rVV10 gives C9H7N3OSe [P-1] a calculated bandgap of 1.9 eV. r2SCAN meta-GGA gives RhNiPt2Al4 [Imm2] (-1.6% uniaxial strain along [010]) a calculated bandgap of 0.0 eV. DFT (PBEsol) gives Mo$_{4}$NiPt [Pm] (in the unit cell of Ru$_{4}$PtNi) a calculated bandgap of 0.0 eV. HSE06 hybrid DFT gives Ni$_{8}$Zn [I4/mmm] (ε_[110] = -1%, uniaxial) a calculated bandgap of 0.0 eV. DFT (PBEsol) predicts that Fe$_{2}$MgO$_{4}$ [Fd$\bar{3}$m] (remark: not the ground state; doubtful) has a calculated bandgap of 0.0 eV. HSE06 hybrid DFT gives BaIrO$_{6}$Pt [P312] ((0001)-plane biaxial strain: +0.5%) a calculated bandgap of 1.1 eV. optB88-vdW predicts that Cl$_{2}$HgPb$_{2}$S$_{2}$ [C2/m] (+3% biaxial strain parallel to (001), zero out-of-plane strain) has a calculated bandgap of 2.1 eV. DFT (PBEsol) gives Be$_{2}$CuScTe$_{4}$ [Fmm2] a calculated bandgap of 1.0 eV. DFT-LDA gives Al$_{2}$As$_{5}$Ga$_{2}$In$_{3}$P$_{2}$ [Cm] a calculated bandgap of 0.5 eV. PBEsol+DMFT predicts that Co$_{2}$IrNi [P4/mmm] has a calculated bandgap of 0.0 eV. HSE06+D3 gives Cl [Cmce] a calculated bandgap of 4.4 eV. rVV10 gives C$_{26}$H$_{28}$N$_{4}$O$_{2}$ [P2$_{1}$/c] (at 1 gigapascals) a calculated bandgap of 1.9 eV. r2SCAN meta-GGA gives CdGa$_{3}$ [Cmmm] (uniaxial strain ∥ [010]: +2%, transverse dimensions constant) a calculated bandgap of 0.0 eV. r2SCAN meta-GGA gives AgAl$_{2}$LiSe$_{4}$ [I$\bar{4}$2m] a calculated bandgap of 2.1 eV. DFT-LDA predicts that Al$_{6}$Cu$_{3}$PtRu$_{2}$ [P4/mmm] has a calculated bandgap of 0.0 eV. BEEF-vdW gives BaO$_{3}$V [P2$_{1}$/m] (in the unit cell of SrVO$_{3}$) a calculated bandgap of 0.2 eV. HSE06 hybrid DFT predicts that HfW2CrN2 [P4mm] has a calculated bandgap of 0.0 eV. r2SCAN-L gives Ag$_{4}$O$_{5}$Te [I4] a calculated bandgap of 0.0 eV. SOGGA11 predicts that C$_{5}$CuN$_{6}$OOs [I4mm] has a calculated bandgap of 1.0 eV. HSE06 hybrid DFT predicts that K$_{2}$PRb [P4/mmm] (ordered, space group P4/mmm, 67% unlike pairs) has a calculated bandgap of 0.0 eV. BLYP gives Au$_{6}$In$_{5}$ [C2/m] (uniaxial strain ∥ [100]: -4.5%, transverse dimensions constant) a calculated bandgap of 0.0 eV. optB86b-vdW+SOC gives CoIr$_{2}$Nb [P4/mmm] a calculated bandgap of 0.0 eV. WC gives tetragonal O$_{3}$W [P4/ncc] (remark: doubtful: the cell's symmetry or starting geometry may have kept it from a lower structure) a calculated bandgap of 0.6 eV. Measurements on O3W (phase not stated) find a band gap of 2.8 eV (orthorhombic). HSE06 hybrid DFT predicts that GeN [Pnnm] (remark: doubtful: the cell may not be fully relaxed) has a calculated bandgap of 2.0 eV.